compound; symmetry; system; theory; remark; result; experiment
rock salt GaN; -; fully relaxed cell; PBEsol; -; unit-cell edge length a 4.220 Å; -
polar orthorhombic (Pca21) ZrO2 with S on 6.25% of the anion sites; -; σ = 0, Zr32O60S4 supercell; r2SCAN+rVV10; not checked against measurements; "unit-cell edge length a 5.324 Å; b-axis length 5.143 Å; c-axis lattice constant 5.103 Å"; -
rutile-type TiO2 with 1 substitutional Y on the Ti sublattice and 1 interstitial Li per 8-formula-unit cell; -; most stable of the configurations tested, unstressed P1 structure, axes as in ideal rutile with a ≤ b; PBEsol; not checked against measurements; "unit-cell edge length a 4.743 Å; cell length b 4.880 Å; c lattice parameter 2.984 Å; formula-unit volume 34.40 Å³; largest absolute difference between a cell angle and 90° 5.0 deg"; -
La-doped zinc-blende Al0.75Sc0.25N (2.08% of cations replaced); -; zero stress, one Al35Sc12LaN48 special quasirandom structure (SQS); r2SCAN+rVV10; not checked against measurements; unit-cell edge length a 4.515 Å; -
wurtzite GaN with 45.8% Sc on the cation sublattice; -; zero stress, one Ga26Sc22N48 special quasirandom structure (SQS); LDA; -; "unit-cell edge length a 3.324 Å; c-axis lattice constant 5.097 Å"; -
zinc- and zirconium-codoped wurtzite GaN, with 12.5% and 12.5% of cation sites occupied, respectively; -; zero stress, one Ga36Zn6Zr6N48 special quasirandom structure (SQS); r2SCAN+rVV10; not checked against measurements; "unit-cell edge length a 3.248 Å; c-axis lattice constant 5.197 Å"; -
polar orthorhombic (space group No. 29) ZrO2 with Al on 6.25% of cation sites, compensating V_O on 1.56% and uncompensated V_O on 1.56% of O sites; -; zero stress, one Zr30Al2O62 special quasirandom structure (SQS); r2SCAN; not checked against measurements; "unit-cell edge length a 5.265 Å; b-axis length 5.048 Å; c-axis lattice constant 5.070 Å"; -
wurtzite GaN with Mg on 25% of the cation sites and Nb on 12.5% of the cation sites; -; stress-free, one quasi-random Ga30Mg12Nb6N48 cell; PBEsol; not checked against measurements; "unit-cell edge length a 3.265 Å; c-axis lattice constant 5.224 Å"; -
GaN with 8.33% cation-site Sc doping in the layered-hexagonal (h-BN-type) phase, layers held planar; -; +3% biaxial strain relative to the wurtzite phase's (0001) plane, one Ga44Sc4N48 SQS cell; LDA; not checked against measurements; "unit-cell edge length a 3.275 Å; c-axis lattice constant 4.702 Å"; -
La/Al co-doped SrTiO3 perovskite (1 La replacing Sr and 1 Al replacing Ti per 4 f.u.); -; minimum-energy configuration among those sampled, fully optimized, P2 symmetry, a ≤ b ≤ c in pseudocubic notation; r2SCAN+rVV10; not checked against measurements; "unit-cell edge length a 3.852 Å; cell length b 3.853 Å; c lattice parameter 3.891 Å; formula-unit volume 57.75 Å³; average M–X–M angle between connected octahedra 172.5 deg; largest absolute difference between a cell angle and 90° 0.1 deg"; -
Lu3SnC; Pm-3m; -; r2SCAN; -; lattice parameter along the a axis 4.726 Å; -
rutile TiO2; -; (001) film strained 25% of the way to the lattice of RuO2, space group P42/mnm, the ideal rutile cell's axes a ≤ b; PBEsol; not checked against measurements; "unit-cell edge length a 4.561 Å; cell length b 4.561 Å; c lattice parameter 2.952 Å; formula-unit volume 30.71 Å³"; -
Pd2Al3; P-3m1; D513 structure; RPBE; -; "lattice parameter along the a axis 4.275 Å; c lattice constant 5.236 Å"; a = 4.227, c = 5.167 Å (δ)
wurtzite Ga0.75Sc0.25N with 16.7% Gd on the cation sublattice; -; zero stress, one Ga28Sc12Gd8N48 special quasirandom structure (SQS); r2SCAN+rVV10; not checked against measurements; "unit-cell edge length a 3.395 Å; c-axis lattice constant 5.228 Å"; -
GaN with 25% cation-site Sc doping in the layered-hexagonal (h-BN-type) phase, layers held planar; -; +1% biaxial strain relative to the wurtzite phase's (0001) plane, one Ga36Sc12N48 SQS cell; PBEsol; not checked against measurements; "unit-cell edge length a 3.301 Å; c-axis lattice constant 4.800 Å"; -
Gd-doped zinc-blende GaN (8.33% of cations replaced); -; zero stress, one Ga44Gd4N48 special quasirandom structure (SQS); PBEsol; not checked against measurements; unit-cell edge length a 4.563 Å; -
gallium- and lanthanum-codoped wurtzite AlN, with 4.17% and 4.17% of cation sites occupied, respectively; -; zero stress, one Al44Ga2La2N48 special quasirandom structure (SQS); r2SCAN+rVV10; not checked against measurements; "unit-cell edge length a 3.143 Å; c-axis lattice constant 5.040 Å"; -
rutile-type TiO2 with 1 substitutional Mg on the Ti sublattice and 2 interstitial H per 8-formula-unit cell; -; space group Cm, lowest-energy configuration sampled, fully relaxed at zero pressure, a ≤ b in the parent rutile frame; r2SCAN+rVV10; not checked against measurements; "unit-cell edge length a 4.544 Å; cell length b 4.719 Å; c lattice parameter 2.964 Å; formula-unit volume 31.77 Å³; largest absolute difference between a cell angle and 90° 1.0 deg"; -
wurtzite GaN with Sc on 50% of the cation sites; -; stress-free, one quasi-random Ga24Sc24N48 cell; r2SCAN; -; "unit-cell edge length a 3.383 Å; c-axis lattice constant 5.136 Å"; -
wurtzite AlN with Y on 8.33% of the cation sites; -; (0001) film at 0% biaxial strain, one quasi-random Al44Y4N48 cell; r2SCAN; not checked against measurements; "unit-cell edge length a 3.170 Å; c-axis lattice constant 5.028 Å"; -
layered hexagonal GaN (layers constrained to be planar) co-doped with 2.08% Be on the cation sublattice and 2.08% O on the anion sublattice; -; zero stress, one Ga47BeN47O special quasirandom structure (SQS); LDA; not checked against measurements; "unit-cell edge length a 3.267 Å; c-axis lattice constant 4.692 Å"; -
Ge-doped polar orthorhombic (Pca2_1) ZrO2 with Ge on 3.12% of the cation sites and uncompensated vacancies on 1.56% of the O sites; -; zero stress, one Zr31GeO63 special quasirandom structure (SQS); r2SCAN+rVV10; not checked against measurements; "unit-cell edge length a 5.279 Å; b-axis length 5.053 Å; c-axis lattice constant 5.095 Å"; -
wz-Zn0.67Mg0.33O alloyed with Se at an anion fraction of 8.33%; -; zero stress, one Zn32Mg16O44Se4 special quasirandom structure (SQS); LDA; not checked against measurements; "unit-cell edge length a 3.261 Å; c-axis lattice constant 5.220 Å"; -
anatase TiO2 co-doped with 1 Al on Ti and 1 F on O sites per 8 formula units; -; lowest-energy ordering found, mechanically free, monoclinic Cm, ideal anatase axes chosen so that a ≤ b; PBEsol; not checked against measurements; "unit-cell edge length a 3.756 Å; cell length b 3.762 Å; c lattice parameter 9.522 Å; formula-unit volume 33.63 Å³; largest absolute difference between a cell angle and 90° 0.1 deg"; -
Heusler Pd2ScAl; -; -; RPBE; the lattice has imaginary phonons at 295 K in one or more functionals; lattice parameter along the a axis 6.4423 Å; -
vacancy-compensated Al-doped Pca2₁ Hf0.75Zr0.25O2, Al on 12.5% of cation sites and vacancies on 3.12% of O sites; -; zero stress, one Hf21Zr7Al4O62 special quasirandom structure (SQS); r2SCAN+rVV10; not checked against measurements; "unit-cell edge length a 5.259 Å; b-axis length 4.982 Å; c-axis lattice constant 5.038 Å"; -
CaHfO3 (perovskite); -; relaxed to zero stress, Pnma symmetry, referred to the pseudocubic cell with a ≤ b ≤ c; r2SCAN+rVV10; -; "unit-cell edge length a 3.971 Å; cell length b 3.980 Å; c lattice parameter 3.980 Å; formula-unit volume 62.87 Å³"; -
zinc- and titanium-codoped wurtzite GaN, with 16.7% and 16.7% of cation sites occupied, respectively; -; (0001) film, 0% biaxial strain, one Ga32Zn8Ti8N48 SQS; r2SCAN+rVV10; not checked against measurements; "unit-cell edge length a 3.209 Å; c-axis lattice constant 5.182 Å"; -
vacancy-compensated Bi-doped Pca2₁ ZrO2, Bi on 12.5% of cation sites and vacancies on 3.12% of O sites; -; zero stress, one Zr28Bi4O62 special quasirandom structure (SQS); PBEsol; not checked against measurements; "unit-cell edge length a 5.332 Å; b-axis length 5.104 Å; c-axis lattice constant 5.127 Å"; -
polar Pca2₁ phase of Hf0.5Zr0.5O2 with 12.5 cat.% Nb and N on 6.25% of anion sites; -; zero stress, one Hf14Zr14Nb4O60N4 special quasirandom structure (SQS); HSE06; not checked against measurements; "unit-cell edge length a 5.248 Å; b-axis length 5.023 Å; c-axis lattice constant 5.062 Å"; -
zinc and silicon co-doped zinc blende GaN, 12.5 at.% Zn and 12.5 at.% Si on the cation sublattice; -; zero stress, one Ga36Zn6Si6N48 special quasirandom structure (SQS); PBEsol; not checked against measurements; unit-cell edge length a 4.464 Å; -
zincblende GaN with 18.8% Ge and 6.25% charge-compensating vacancies on the cation sublattice; -; zero stress, one Ga36Ge9N48 special quasirandom structure (SQS); PBEsol; not checked against measurements; unit-cell edge length a 4.485 Å; -